Computed values

Compound  Symmetry  Functional  Logarithmic derivative of the magnetic moment with respect to volume  Bulk modulus B [GPa]
WCo3  I4/mmm  r2SCAN  1.72  277